{"formula": "HN5OSi4", "sg": "Cm", "xc": "r²SCAN+rVV10", "mean atomic volume [A^3/atom]": 10.8}
{"formula": "Fe2Li2O9Os2", "sg": "P-3c1", "xc": "DFT (r2SCAN)", "total magnetic moment per atom [Bohr magnetons per atom]": 0.00}
{"formula": "BiGaO3 (01-12)", "sg": "P31", "case": "different surface termination", "xc": "DFT (r2SCAN)", "remark": "may be polar", "E_surf [J/m^2]": 1.40}
{"formula": "Cd5Hg3Pd5S3", "sg": "Pmmm", "xc": "r²SCAN+rVV10", "formation enthalpy [eV atom⁻¹]": -0.37}
{"formula": "Co2RhSb3", "sg": "P-6m2", "xc": "r²SCAN+rVV10", "theoretical band-gap energy [eV]": 0.00}
{"formula": "KTe3V3 (0 1 2)", "sg": "P-1", "xc": "r²SCAN+rVV10", "E_surf [J/m^2]": 0.33}
{"formula": "FeO4VZn", "sg": "Imma", "xc": "a test of r²SCAN+U's magnetic order (no splitting calculated)", "remark": "not an altermagnet", "HSE06 mean altermagnetic band splitting [eV]": 0.000}
{"formula": "In2MoO5", "sg": "Cc", "xc": "DFT (r2SCAN)", "maximum magnetic moment on an individual atom [Bohr magnetons]": 1.09, "magnetization [T]": 0.00}